Simulation summary

crystal & symmetry & system & functional & remark & result \\
\hline
F_O defect in a-In-Ga-Zn-O with a cation ratio of In:Ga:Zn = 3:1:1 & - & oxygen position formerly bound to four indium atoms at 2.12, 2.24, 2.34 and 2.37 Å, Fermi level at the bottom of the conduction band, relative to half a molecule each of F$_{2}$ and O$_{2}$ & DD-PBE0 & a learned potential made the glass; not checked against measurements; one site in one model; a lower form of another sort isn't counted & energy of formation for charge state +1 -1.01 eV \\
the gas-phase reaction SeH(iPr) → SeH2 + propene & - & - & transition-state theory on ωB97M(2)//PBE0-D3(BJ) & not checked against measurements & base-10 logarithm of the high-pressure limiting rate constant (in s⁻¹) at 200 °C -14.5; base-10 logarithm of the high-pressure limiting rate constant (in s⁻¹) at 300 °C -9.5; base-10 logarithm of the high-pressure limiting rate constant (in s⁻¹) at 400 °C -6.1 \\
Al_6/α-cristobalite SiO$_{2}$(101) with 4.9 single Si–OH groups per nm² & - & minimum-energy surface-parallel geometry & r2SCAN+rVV10 & the flat form isn't level & min. d(Al–Al), intracluster 2.46 Å; shortest distance to a surface O atom 2.02 Å; total Hirshfeld spin moment of the cluster 0.1 μ_B; adhesion energy from a single-point free-cluster reference at the supported geometry (positive if bound) 1.52 eV \\
beta-MoSi$_{2}$ & P6$_{2}$22, hexagonal & F at the Si position & r²SCAN & this charge state isn't settled; may be far off, from a poor partition & Bader charge of the F atom in charge state -3 -0.89 e; Bader charge of the F atom in charge state -5 -0.94 e \\